Calculated properties

α-AlF3(11-20) surface, reaction Al* + 3 F* + 2 SiI4(g) → Al vacancy + AlFI2(g) + 2 SiFI3(g) at a top Al atom (originally bonded to 5 F), lateral cell area of 1.39 nm²
functional: HSE06-D3(BJ)//r2SCAN+rVV10
remark: r2SCAN+rVV10 missed its lab check on which materials etch
overall reaction energy per atom removed: 3.57 eV

YF3(010), reaction Y* + 3 F* + 2 PMe3(g) → Y vacancy + YF3(PMe3)2(g) at a top Y atom (originally bonded to 8 F), 1.66 nm² cell
functional: HSE06-D3(BJ)//r2SCAN+rVV10
remark: not checked against measurements
overall reaction energy per atom removed: 3.85 eV

ScF3(100) at its fivefold site, reaction Sc* + 3 F* + iPrOH(g) → Sc vacancy + ScF2(OiPr)(g) + HF(g) at a top Sc atom (originally bonded to 5 F), lateral cell area of 1.62 nm²
functional: r2SCAN+rVV10
remark: this method missed its lab check on which materials etch; includes a rearrangement of the surface; the vacancy's form may be peculiar to r2SCAN+rVV10
overall reaction energy per atom removed: 5.91 eV

fluorinated m-HfO2(-111), F areal density 18.3 × 10¹⁴ cm⁻², reaction Hf* + 4 F* + 2 SiBr4(g) → Hf vacancy + HfF2Br2(g) + 2 SiFBr3(g) at a top Hf atom (originally bonded to 6 F; already out on the surface, 6.3 Å from its lattice site), rebuilt surface geometry, in-plane cell area 1.31 nm²
functional: rev-vdW-DF2//r2SCAN+rVV10
remark: r2SCAN+rVV10 missed its lab check on which materials etch; the surface has many rebuilt forms, and lower ones may exist; the surface is metastable, as it has a lower form
overall reaction energy per atom removed: 1.49 eV

six-coordinated surface site of GaF3(01-12), reaction Ga* + 3 F* + Zn(C2H5)2(g) → Ga vacancy + GaF2(C2H5)(g) + ZnF(C2H5)(g) at a top Ga atom (originally bonded to 6 F), lateral cell area of 2.01 nm²
functional: HSE06-D3(BJ)//r2SCAN+rVV10
remark: r2SCAN+rVV10 missed its lab check on which materials etch
overall reaction energy per atom removed: 3.39 eV

InF3 (bulk) (R-3c), etch reaction InF3(s) + iPrOH(g) → InF2(OiPr)(g) + HF(g)
functional: ωB97M-V//r2SCAN+rVV10
remark: only r2SCAN+rVV10 has a lab check's verdict
overall reaction energy per atom removed: 3.68 eV

Ga2O3 (bulk) (C2/m), etch reaction 1/2 Ga2O3(s) + 3 HCl(g) + 2 N2H4(g) → GaCl3(N2H4)2(g) + 1.5 H2O(g)
functional: ωB97M-V//r2SCAN+rVV10
remark: only r2SCAN+rVV10 has a lab check's verdict
overall reaction energy per atom removed: -2.31 eV

(10-14) CoCl2 with one additional CoCl2 unit, reaction Co* + 2 Cl* + NH3(g) → CoCl2(NH3)(g) at the added Co atom (originally bonded to 4 Cl), lateral cell area of 1.49 nm²
functional: r2SCAN+rVV10
remark: not checked against measurements
overall reaction energy per atom removed: 0.18 eV